We ran hybrid DFT (HSE06) on a vacant Zn site holding 2 added H near the interface between amorphous HfO2 and the amorphous InGaZn4O7 beneath it (2.2 Å from interface 1 on the amorphous InGaZn4O7 side) (remark: one site in one model; the defect moves or rebonds away from this site; includes a wider rearrangement of the stack; the passivant doesn't stay bonded at the defect; not checked against measurements) and found that its binding energy (positive if bound) relative to 2 separate atoms of interstitial H 5.8 Å into the amorphous InGaZn4O7 (Fermi level at the VBM of amorphous InGaZn4O7) is 1.05 eV.
We ran r2SCAN+rVV10 on a shorted ferroelectric capacitor with P4mm PbZr0.5Ti0.5O3(001) meeting the terminal Ni plane of NiAl(001) at both interfaces (16 cation planes thick, ending in (Zr,Ti)O2 below and PbO above, ordered alloy, CsCl-type NiAl strained to fit the film, abrupt single-domain model, polarized toward the top interface, at the interface that the polarization points toward) (remark: not checked against measurements) and found that its areal density of contacts from the film's O to the electrode's Ni is 3.1 per nm², its shortest length of contacts from the film's O to the electrode's Ni is 2.17 Å, its mean length of contacts from the film's O to the electrode's Ni is 2.17 Å, its areal density of contacts from the film's Pb to the electrode's Ni is 18.9 per nm², its shortest length of contacts from the film's Pb to the electrode's Ni is 2.46 Å and its mean length of contacts from the film's Pb to the electrode's Ni is 2.95 Å.
We ran r2SCAN+rVV10 on an F atom (in F5W; bonded to W; one of 3 alike) of reacted WF6 (split into F5W (on Al and O) and F (on Al)) on bare amorphous Al2O3 (coverage 0.90 per nm²) (remark: one small patch, and a learned potential made the glass; other products may be lower) and found that its bond length F-W is 1.84 Å and its height above the adsorbate-free surface's top heavy atom is 2.0 Å.
We ran HSE06-D3(BJ)//r2SCAN+rVV10 with a ωB97M-V cluster correction on the etch step (*N)2(*NH)Sn(NH2) + HF(g) + H2O(g) → (*N)2(*NH)SnF + H2O(g) + NH3(g) (HF replacing NH2, with H2O as the proton's relay; Sn in place of the reacting Si atom) on β-Si3N4(0001) with 6.0 × 10¹⁴ NH2/cm² and 6.0 × 10¹⁴ NH/cm² (supercell cross-section 1.50 nm²) (remark: r2SCAN+rVV10 missed its lab check on barriers) and found that its overall barrier (largest rise from any state to a later one, desorption included) is 0.93 eV.
When antimony on the aluminum site (Sb(Al)) in ordered Ga0.75Al0.25P (P-43m) (ordered compound, μi set to the pure elements) is calculated with hybrid DFT (HSE06) (remark: not checked against measurements), the formation energy with Fermi level in mid gap is 3.44 eV, the most stable charge with Fermi level in mid gap is 2 e, the formation energy with Fermi level at valence band top (charge +2) is 1.15 eV, the formation energy with Fermi level at valence band top (charge +1) is 2.38 eV and the formation energy with Fermi level at valence band top (charge 0) is 3.96 eV.
We ran r2SCAN with semicore states on an O atom (bonded to 1 In, 1 Ga and 2 Zn at 1.94 to 2.17 Å) in amorphous In-Ga-Zn oxide (In:Ga:Zn = 2:1:3) (defect-free, quenched sample 4) (remark: such values missed their lab check; a learned potential made the glass; the sign means little, as η is near 1) and found that its quadrupole coupling C_Q of ¹⁷O is 1.12 MHz.
When nitrogen interstitial migration in B2Hf (P6/mmm) (in the (001) plane, along the fastest direction, NH3 and H2 at 1 bar each, hypothetical dilute solid solution with no compound phases) is calculated with PBEsol + harmonic transition-state theory on rescaled r2SCAN geometries and vibrations (remark: not checked against measurements; a lower path may have been missed), the log10 of the permeability in atoms/(m s) (100 °C) is -52.9, the log10 of the permeability in atoms/(m s) (400 °C) is -18.9 and the log10 of the permeability in atoms/(m s) (800 °C) is -2.9.
We ran r2SCAN+rVV10 on an MFM capacitor of tetragonal (P4mm) PbZr0.5Ti0.5O3 (001) with its VN(001) top and bottom electrodes shorted (17 cation planes thick, ending in (Zr,Ti)O2, ordered alloy, rock-salt VN strained to fit the film, abrupt single-domain model, planes counted from the interface that the polarization points away from) (remark: not checked against measurements) and found that its mean cation Bader charge in cation plane 7 is 2.46 e, its mean cation Bader charge in cation plane 8 is 1.40 e, its mean cation Bader charge in cation plane 9 is 2.46 e, its mean cation Bader charge in cation plane 10 is 1.40 e, its mean cation Bader charge in cation plane 11 is 2.46 e and its mean cation Bader charge in cation plane 12 is 1.40 e.
We ran hybrid DFT (HSE06) on rhodium on the aluminum site (Rh(Al)) in ordered In0.25Al0.75P (P-43m) (ordered compound, μi set to the pure elements) (remark: a hybrid suits this metal reservoir poorly; not checked against measurements) and found that its formation energy with Fermi level in mid gap is 2.08 eV, its most stable charge with Fermi level in mid gap is 0.00 e, its formation energy with Fermi level at valence band top (charge +2) is 1.36 eV, its formation energy with Fermi level at valence band top (charge +1) is 1.43 eV, its formation energy with Fermi level at valence band top (charge 0) is 2.08 eV and its formation energy with Fermi level at valence band top (charge -1) is 3.56 eV.
When interstitial cobalt (Co(i)) in cubic AsGa (+1 charge state with 2 unpaired e⁻, excluding scattering by free carriers) is calculated with HSE06 (partly with r2SCAN force constants) + T-matrix and Boltzmann transport (remark: the same calculation in r2SCAN missed its lab check on dopants that give free carriers; the defect's scattering is probably a little low; leaves out scattering by the defect's spin or reorientation), the lattice thermal conductivity at 300 K (1e17 defects/cm³) is 46.2 W/(m K), the lattice thermal conductivity at 300 K (1e18 defects/cm³) is 46.0 W/(m K), the lattice thermal conductivity at 300 K (1e19 defects/cm³) is 44.6 W/(m K), the lattice thermal conductivity at 300 K (1e20 defects/cm³) is 35.8 W/(m K) and the lattice thermal conductivity at 300 K (1e21 defects/cm³) is 17.9 W/(m K).
We ran DFT (r2SCAN) on wurtzite ZnO with Zr on 2.08% of the cation sites and compensating vacancies on 2.08% of the cation sites (stress-free, one quasi-random Zn46ZrO48 cell, uniform polarization reversal through the layered hexagonal structure) (remark: not checked against measurements) and found that its switching barrier is 92.8 meV per formula unit, its energy of the reversed state relative to the start, with the dopants left in place is 1.5 meV per formula unit and its spontaneous polarization (half the charge switched along c) is 79.1 μC/cm².
When an In atom (bonded to 6 O; 3.74 Å from the defect) at an O vacancy (charge +2; the missing O was bonded to 1 In and 3 Zn; nearest metals Zn at 2.2 Å, In at 2.3 Å, Zn at 2.3 Å, Zn at 2.9 Å and Zn at 3.7 Å) in amorphous In-Ga-Zn-O (In:Ga:Zn = 5:1:6) is calculated with HSE06 on r2SCAN geometries (remark: such values missed their lab check, which had only other elements; a learned potential made the glass; includes a lasting rearrangement of the glass; the sign means little, as η is near 1), the quadrupole coupling C_Q of ¹¹⁵In is 156 MHz.
When a nitrogen–iron defect pair (N(i)–Fe(Ga)) in wurtzite GaN (P63mc) (charge-state-specific ground-state geometry) is calculated with DFT (r2SCAN) (remark: not checked against measurements), the relaxation volume (charge 0) is 10.4 Å³, the slope of the formation energy with tensile biaxial strain in the (001) plane (charge 0) is -92 meV/%, the slope of the formation energy with tensile strain under uniaxial stress along [100] (charge 0, minimum over orientations) is -47 meV/% and the slope of the formation energy with tensile strain under uniaxial stress along [100] (charge 0, maximum over orientations) is 1 meV/%.
When a gain peak (mostly the Ge-H stretch of GeH3 bonded to Si; the lower in wavenumber of 2 such) in the infrared difference spectrum (after less before, reacting groups only, field normal to the surface, 20 cm-1 line width) of the step GeH4(g) → GeH3* + H* (at the two atoms of one dimer (bare Si and bare Sn)) on clean Si(001)-(2×1) surface (supercell cross-section 2.4 nm²) is calculated with r2SCAN+rVV10 (remark: the product may have lower forms), the harmonic wavenumber is 2100 cm-1.
We ran transition-state theory on RPBE with r2SCAN+rVV10's prefactor on a single Hf adatom at a square-microfacet (A-type) step on the Cu(111) surface (remark: the same calculation in r2SCAN+rVV10 missed its lab check on barriers; the adatom is metastable, as it's lower once it enters or rearranges the surface; the prefactor is assumed, and may be tenfold off; only a scale, as the barrier is under 3 kT) and found that its rate per path of descending the step by exchange (25 °C) is 1.4e+12 s⁻¹, its rate per path of descending the step by exchange (100 °C) is 1.4e+12 s⁻¹, its rate per path of descending the step by exchange (250 °C) is 1.4e+12 s⁻¹ and its rate per path of descending the step by exchange (400 °C) is 1.4e+12 s⁻¹.
We ran DFT (r2SCAN) on a Zn atom (bonded to 5 O; 3.92 Å from the defect) at an O vacancy holding two H (charge 0; as two H on metals; the missing O was bonded to 4 Zn; nearest metals Zn at 1.9 Å, Zn at 1.9 Å, Zn at 2.3 Å, Zn at 2.4 Å and Zn at 3.1 Å) in amorphous In-Zn-O with In:Zn = 1:5 (remark: such values missed their lab check; a learned potential made the glass; the sign means little, as η is near 1) and found that its quadrupole coupling C_Q of ⁶⁷Zn is 9.6 MHz and its field-gradient asymmetry η is 0.94.
When wurtzite Al0.67Sc0.33N co-doped with 4.17% C and 4.17% O on the anion sublattice (stress-free, one Al32Sc16C2N44O2 SQS, most favourable unconstrained ferroelectric reversal path identified in a cell of 48 f.u.) is calculated with HSE06 on r2SCAN+rVV10 geometries (remark: not checked against measurements), the switching barrier is 64.3 meV per formula unit.
When a zirconium–germanium defect pair (Zr(Al)–Ge(Al)) in w-AlN (charge -1, spin 1/2, about Cs symmetry, nucleus: N with 3 Al at 1.85 to 1.89 Å and 1 Zr at 2.14 Å, 2.14 Å from the atom with the most spin, mean of 2 alike) is calculated with hybrid DFT (HSE06), the isotropic ¹⁴N hyperfine coupling a is 0.27 MHz, the axial ¹⁴N hyperfine coupling b (A∥ = a + 2b) is 1.51 MHz, the quadrupole coupling eQVzz/h of ¹⁴N is -0.85 MHz, the field-gradient asymmetry η is 0.45, the net spin on the atom (in its Voronoi cell) is 0.042 electrons and the net p spin on the atom (in its PAW sphere) is 0.011 electrons.
When a vacancy–zirconium defect pair (V(O)–Zr(Sc)) in cubic O3Sc2 (Ia-3) (q = -1, 6-fold coordinated Sc site, host Sc–O bond lengths 2.08–2.16 Å) is calculated with DFT (r2SCAN) (remark: the vacancy's electrons may be shared out unevenly), the Bader charge of Sc (one atom 3.6 Å from the defect's centre, the lower in value of 2 sorts there) is 1.96 e, the Bader charge of Sc (one atom 3.6 Å from the defect's centre, the higher in value of 2 sorts there) is 2.06 e, the Bader charge of O (one atom 3.7 Å from the defect's centre) is -1.38 e, the Bader charge of O (one atom 4.8 Å from the defect's centre) is -1.38 e and the Bader charge of O (one atom 5.6 Å from the defect's centre) is -1.38 e.
We ran DFT (r2SCAN) on nickel diffusion via vacancies in CHf (Fm-3m) (substituting for C, as a complex with a vacant C site) (remark: this method missed its lab check) and found that its activation energy of diffusion at a fixed vacancy concentration is 3.01 eV.
When NTi (2 4 3) (Fm-3m) (unreconstructed, vicinal to N-terminated (111), second-lowest-energy step-edge termination (PBEsol, midway chemical potentials), least-coordinated atom N with 2 neighbours, stoichiometric) is calculated with DFT (PBEsol) (remark: not checked against measurements), the work function is 6.46 eV. Experiment gives NTi (Fm-3m) a work function of 4.6 eV.
We ran optB86b-vdW on r2SCAN geometries on hafnium on the vanadium site (Hf(V)) in AlCV2 (P63/mmc) (remark: not checked against measurements) and found that its solution energy (against bulk Hf and bulk V) is 0.31 eV.
We ran DFT (r2SCAN) on a tungsten–magnesium defect pair (W(Hf)–Mg(Hf)) in monoclinic HfO2 (P21/c) (in the q = 0 charge state) (remark: such values missed their lab check, which had only other elements) and found that its initial-state Hf 4f binding-energy shift from the perfect crystal (one atom 4.4 Å from the defect's centre, the lower in value of 2 sorts there) is -0.22 eV and its initial-state Hf 4f binding-energy shift from the perfect crystal (one atom 4.4 Å from the defect's centre, the higher in value of 2 sorts there) is -0.12 eV.
When the nearest metal to an H on metal at an O vacancy holding one H (charge +1) in amorphous Ga-Zn-O with Ga:Zn = 1:1 is calculated with HSE06 ΔSCF on r2SCAN geometries (remark: not checked against measurements; a learned potential made the glass), the scatter (1σ) of the core-level Ga 2p binding-energy shift (over 14 sites where that is Ga) is 0.26 eV.
We ran DFT (r2SCAN) on B (interstitial) at the commensurate heterointerface of B20-type CoSi(001) and Ru(0001) (interfacial solute density of one atom per 0.96 nm², 5:15 surface cells in coincidence at 11.6°, ruthenium layer strained by 2.5% and -1.4%) (remark: not checked against measurements; an idealized interface, with no sites tried inside the Ru; r2SCAN probably overstates its magnetism; the host has moments that may be an artifact; the interface was relaxed in a higher electronic state) and found that its segregation energy from an interstitial site in bulk CoSi (negative if bound) (most stable site) is -2.74 eV.
When SiBr3I* → SiBr2I* + Br* on the Mo/Si-terminated (110) surface of tetragonal MoSi2 is calculated with RPBE//rev-vdW-DF2 (remark: the barrier may be too low, as DFT didn't follow the whole path), the activation barrier from the adsorbed reactant is 0.29 eV and the energy of the transition state relative to the gas-phase reactant is -0.85 eV.
We ran ωB97X-D3(BJ) on the transition state of the gas-phase protolysis Ir(acac)(CO)2 + PH3 → Ir(PH2)(CO)2 + Hacac (singlet path; Hacac: acetylacetone (enol), acac: acetylacetonate) and found that its Ir-O distance (breaking bond) is 2.07 Å, its Ir-O Mayer bond order (breaking bond) is 0.37, its H-P distance (breaking bond) is 1.68 Å, its H-P Mayer bond order (breaking bond) is 0.56, its Ir-P distance (forming bond) is 2.37 Å and its Ir-P Mayer bond order (forming bond) is 0.78.
We ran DFT (r2SCAN) on an O atom (bonded to 3 Ga; 2.48 Å from the defect) at an O vacancy (charge +2; the missing O was bonded to 3 Ga; nearest metals Ga at 1.8 Å, Ga at 2.0 Å, Ga at 2.4 Å, Ga at 3.2 Å and Ga at 3.2 Å) in amorphous Ga-Zn-O with Ga:Zn = 5:1 (remark: not checked against measurements; a learned potential made the glass; without the cell's charged background, about 0.2 eV higher per unit of positive charge; with the core hole its sign may differ) and found that its initial-state O 1s binding-energy shift (relative to its element's mean in the defect-free film) is 0.17 eV and its initial-state O 1s binding-energy shift (relative to the same atom without the defect) is -0.02 eV.
We ran LAK on r2SCAN geometries on an O atom (neighbours Ga at 1.87 Å (which has 4 O), In at 2.11 Å (5 O), In at 2.19 Å (6 O); 2.53 Å from the defect) at an O vacancy (charge +2; the missing O was bonded to 3 Ga; nearest metals Ga at 1.9 Å, Ga at 2.2 Å, Ga at 2.6 Å, In at 2.8 Å and Ga at 3.1 Å) in amorphous In-Ga-O with In:Ga = 1:2 (remark: such values missed their lab check; a learned potential made the glass; includes a lasting rearrangement of the glass) and found that its quadrupole coupling C_Q of ¹⁷O is 4.20 MHz and its field-gradient asymmetry η is 0.22.
We ran RPBE//r2SCAN+rVV10 on the etch step (*Ge)(*GeH)2Ge(OH) + H2O(g) + H2O(g) → (*Ge)(*GeH)Ge(OH)2 + *GeH2 + H2O(g) (H2O breaking the Ge-Ge chain bond, with a second H2O as the proton's relay) on Ge(110), with one H on each top Ge atom (1.36 nm² cell) (remark: not checked against measurements) and found that its co-adsorption energy of both molecules before reaction (negative if bound) is -0.35 eV, its reaction energy (from the separated reactants to the separated products) is 1.51 eV, its reaction energy (from the separated reactants to the adsorbed products, before desorption) is 1.46 eV and its desorption energy of the gaseous product is 0.05 eV.
When vanadium (V, which isn't a vacancy) on Si's site next to interstitial C in 4H-SiC (P63mc) (4H polytype, charge +1, spin 1, on the quasi-cubic site of Si, about C3v symmetry, nucleus: Si with 4 C at 1.85 to 1.90 Å, 3.21 Å from the atom with the most spin, mean of 6 alike) is calculated with hybrid DFT (HSE06) (remark: the ground state is unsure; the isotropic part lacks core polarization), the isotropic ²⁹Si hyperfine coupling a is -7.71 MHz and the axial ²⁹Si hyperfine coupling b (A∥ = a + 2b) is -0.44 MHz.
We ran PBEsol on HSE06 geometries on an yttrium–oxygen divacancy (V(Y)–V(O)) in bixbyite O3Y2 (charge -2, spin 1/2, on the Y site with 6 O at a mean 2.28 Å, about C1 symmetry, nucleus: O with 4 Y at 2.25 to 2.35 Å, 2.35 Å from the atom with the most spin) and found that its isotropic ¹⁷O hyperfine coupling a is -10.9 MHz, its axial ¹⁷O hyperfine coupling b (A∥ = a + 2b) is -2.22 MHz, its quadrupole coupling eQVzz/h of ¹⁷O is 0.50 MHz and its net spin on the atom (in its Voronoi cell) is 0.042 electrons.